[MACE-MPA-0+D3(BJ) (machine-learned potential)] ScCdInO₄ (space group R3m): E_f = -2.27 eV/atom
[DFT (PBEsol)] HfZrTi2O8 (space group C222) (remark: doubtful: it includes the strain energy of another functional's geometry): E_f = -3.28 eV/atom
[DFT (PBE)] CrO2 (space group P42nm) (remark: not the ground state; doubtful): E_f = -1.88 eV/atom [experiment: CrO2 (P42/mnm): formation enthalpy = -581.2 kJ/mol]
[SevenNet-0+D3(BJ) (machine-learned potential)] Bi₃SbO₇ (space group P1̄): E_f = -1.46 eV/atom
[SevenNet-0 (machine-learned potential)] Sn₂InNbO₆ (space group Amm2): E_f = -1.78 eV/atom
[DFT (PBEsol)] ordered Na₀.₅Li₀.₅Se (space group P3m1): E_f = -0.81 eV/atom
[DFT (PBEsol)] Pb₃HfTi₂O₉ (space group P3̄m1): E_f = -2.48 eV/atom
[DFT (PBE)] Ni₆InPb (space group Pmm2): E_f = 0.04 eV/atom
[RPBE] Rb₂AgMnF₆ (space group Fm3̄m) (remark: doubtful: it includes the strain energy of another functional's geometry): E_f = -2.21 eV/atom
[DFT (LDA)] MoAsBr (space group P6̄m2): E_f = -0.10 eV/atom
[MACE-MPA-0+D3(BJ) (machine-learned potential)] B₃N₂P (space group Amm2): E_f = -0.37 eV/atom
[DFT (LDA)] C15 NaPt2 (space group Fd-3m) (remark: doubtful: it includes the strain energy of another functional's geometry): E_f = -0.27 eV/atom
[MACE-MPA-0 (machine-learned potential)] In₄Sn₃Pb (space group I4̄2m): E_f = 0.06 eV/atom
[optB86b-vdW] ordered Hf₀.₅Zr₀.₅N (space group P6̄m2): E_f = -1.95 eV/atom
[DFT (PBE)] TiW₃C₂N₂ (space group P3m1) (remark: doubtful: it includes the strain energy of another functional's geometry): E_f = -0.49 eV/atom
[DFT (PBE)] ordered Sc₀.₂₅Ga₀.₂₅Al₀.₅N (space group Pm): E_f = -1.17 eV/atom